{"compound": "P21/m Nb2Se3(10-1) on F-43m CdS(110)", "method": "r²SCAN+rVV10", "shortest nearest-neighbor distance across the interface [Å]": 2.91, "interface dipole potential [eV]": -0.202}
{"compound": "Pnma Ni2Si(001) grown on P6_3/mmc LiNbO2(0001)", "method": "r²SCAN+rVV10", "shortest nearest-neighbor distance across the interface [Å]": 2.11, "interface dipole potential [eV]": 3.07}
{"compound": "Fm-3m Ag(111) on P4/mbm RbAlF4(001)", "method": "r²SCAN+rVV10", "shortest nearest-neighbor distance across the interface [Å]": 3.45, "interface dipole potential [eV]": 0.483}
{"compound": "P4/nmm ZrSiS(001) grown on I4_1/amd Mo2N(101)", "method": "r²SCAN+rVV10", "shortest nearest-neighbor distance across the interface [Å]": 2.32, "work function of ZrSiS minus that of Mo2N [eV]": 1.16}
{"compound": "Pa-3 PtP2(100) grown on F-43m BN(100)", "method": "r²SCAN+rVV10", "shortest nearest-neighbor distance across the interface [Å]": 1.62}
{"compound": "Fm-3m Pd(111) grown on P-6m2 GaSe(0001), coincidence cell 2", "method": "r²SCAN+rVV10", "shortest nearest-neighbor distance across the interface [Å]": 2.40, "interface dipole potential [eV]": 0.664}
{"compound": "Fm-3m YB12(100) grown on Fm-3m SrTe(100)", "method": "r²SCAN+rVV10", "shortest nearest-neighbor distance across the interface [Å]": 3.05}
{"compound": "P63/mmc Ti2AlN(0001) on Cm B4C(010)", "method": "r²SCAN+rVV10", "shortest nearest-neighbor distance across the interface [Å]": 1.98}
{"compound": "Fm-3m Pt(111) grown on I-42d AgInSe2(101)", "method": "r²SCAN+rVV10", "shortest nearest-neighbor distance across the interface [Å]": 2.38, "interface dipole potential [eV]": 0.673}
{"compound": "Fm-3m Au(100) on I4/mmm Ba2PbO4(001)", "method": "r²SCAN+rVV10", "shortest nearest-neighbor distance across the interface [Å]": 2.21, "interface dipole potential [eV]": 2.50}
{"compound": "P4/nmm HfSiS(001) grown on I4mm BaSrTi2O6(110) [perovskite (100)]", "method": "r²SCAN+rVV10", "shortest nearest-neighbor distance across the interface [Å]": 2.96, "interface dipole potential [eV]": -0.189}
{"compound": "Pnma Cr3C2(101) grown on C2/m BiS2(10-1)", "method": "r²SCAN+rVV10", "shortest nearest-neighbor distance across the interface [Å]": 2.15}
{"compound": "Pm-3m LaMg(100) on I-42d AgAlSe2(101)", "method": "r²SCAN+rVV10", "shortest nearest-neighbor distance across the interface [Å]": 2.62, "interface dipole potential [eV]": -1.81}
{"compound": "Fm-3m Cu(100) grown on Fm-3m SrPo(100)", "method": "r²SCAN+rVV10", "shortest nearest-neighbor distance across the interface [Å]": 3.06, "interface dipole potential [eV]": 1.70}
{"compound": "P2_1/c MoO2(10-1) grown on R-3m Bi2Te2Se(0001)", "method": "r²SCAN+rVV10", "shortest nearest-neighbor distance across the interface [Å]": 3.16, "interface dipole potential [eV]": 0.110}
{"compound": "Fm-3m Cu(110) grown on Pnma InSbS3(001)", "method": "r²SCAN+rVV10", "shortest nearest-neighbor distance across the interface [Å]": 2.20, "interface dipole potential [eV]": -0.359}
{"compound": "R-3m Ti8C5(0001) grown on R3m Sb2TeSe2(0001)", "method": "r²SCAN+rVV10", "shortest nearest-neighbor distance across the interface [Å]": 2.67}
{"compound": "P63/mmc RhTe(10-10) on Fd-3m ZnGa2O4(100), fit 2", "method": "r²SCAN+rVV10", "shortest nearest-neighbor distance across the interface [Å]": 2.13, "interface dipole potential [eV]": -0.958}
{"compound": "Fm-3m VN(100) grown on Fm-3m Co2MnAl(111), coincidence cell 2", "method": "r²SCAN+rVV10", "shortest nearest-neighbor distance across the interface [Å]": 1.82}
{"compound": "Fm-3m Al(100) grown on P4_2/mnm MgSb2O6(100)", "method": "r²SCAN+rVV10", "shortest nearest-neighbor distance across the interface [Å]": 1.75, "interface dipole potential [eV]": -1.50}
{"compound": "P6_3/mmc Nb4AlC3(0001) grown on P6_3mc CdS(0001)A", "method": "r²SCAN+rVV10", "shortest nearest-neighbor distance across the interface [Å]": 2.47, "interface dipole potential [eV]": 0.340}
{"compound": "I-4 ZnIn2Te4(001) grown on Fd-3m ZnGa2O4(100), coincidence cell 2", "method": "r²SCAN+rVV10", "shortest nearest-neighbor distance across the interface [Å]": 2.14, "interface dipole potential [eV]": -1.27}
{"compound": "P6_3/mmc Mg(10-10) grown on F-43m GaSb(110)", "method": "r²SCAN+rVV10", "shortest nearest-neighbor distance across the interface [Å]": 2.64, "interface dipole potential [eV]": -0.744}
{"compound": "Fm-3m Pt(110) grown on F-43m ZnSe(110)", "method": "r²SCAN+rVV10", "shortest nearest-neighbor distance across the interface [Å]": 2.40, "interface dipole potential [eV]": 0.364}